{"formula": "Ge3Se4Sn", "sg": "Pm, No. 6", "case": "uniaxial strain ∥ [100]: -2%", "xc": "HSE06@PBE", "calculated band gap [eV]": 0.99}
{"formula": "CdZn2P2", "sg": "P-42m", "case": "at 15 GPa", "xc": "HSE06", "calculated band gap [eV]": 0.00}
{"formula": "AlGa2N3", "sg": "I-4m2, No. 119", "xc": "MACE-MPA-0+D3(BJ) (machine-learned potential)", "formation energy [eV/atom]": -0.93}
{"formula": "Mo4S3Se5", "sg": "Pm, No. 6", "case": "uniaxial [100] strain of +1%, laterally clamped", "xc": "vdW-DF-C09", "calculated band gap [eV]": 0.71}
{"formula": "GaN", "case": "biaxially strained by -1.5% in the (0001) plane", "xc": "GFN1-xTB (tight binding)", "energy relative to the unstrained cell [meV/atom]": 4.035, "mean in-plane stress, positive in tension [GPa]": -3.373}
{"formula": "WC-type AsTa", "xc": "MS2", "volume [Å³/atom]": 17.0}
{"formula": "SrCa2F6", "sg": "P-3m1", "case": "-3.6% biaxial strain in the (0001) plane, other dimensions held", "xc": "HSE06@PBE", "calculated smallest direct gap [eV]": 9.914}
{"formula": "MoSe2", "case": "2D form, at the lattice parameters of MoS2", "xc": "PBE", "electron affinity [eV]": 3.88}
{"formula": "RuCo", "sg": "R-3m", "xc": "r²SCAN", "calculated band gap [eV]": 0.00}
{"formula": "GeSn2", "sg": "I-4m2, No. 119", "xc": "PET-OMat-S (machine-learned potential)", "formation energy [eV/atom]": 0.04}
{"formula": "ScAlO3", "sg": "R3c", "xc": "revPBE", "calculated smallest direct gap [eV]": 4.907}
{"formula": "WSTe", "sg": "P63mc", "xc": "r²SCAN", "remark": "doubtful: it includes the strain energy of another functional's geometry", "formation energy [eV/atom]": -0.44}
{"formula": "AlMo2N6Zr3", "sg": "P3m1, No. 156", "case": "uniaxial strain ∥ [0001]: -3%", "xc": "PBEsol", "mean transverse strain [%]": 0.915}
{"formula": "Hf2KO6Sc", "sg": "Amm2, No. 38", "case": "at 15 gigapascals", "xc": "rSCAN", "hole mass (harmonic mean over directions) [m_e]": 1.669}
{"formula": "ZrRuGe2Si2", "sg": "C2", "xc": "PBEsol", "shortest distance from Zr to its first shell of neighbours [Å]": 2.637, "longest distance from Zr to its first shell of neighbours [Å]": 2.827}
{"formula": "Ge2Ga2Te5", "sg": "P-3m1", "case": "at 2 GPa", "xc": "LDA", "density of states at the Fermi level [states/eV per atom]": 0.384}